Calculated properties

Task: estimate the GGA-PBEsol result for L12 titanium trialuminide (Pm-3m).
Answer: cell volume per atom 15.4 Å3/atom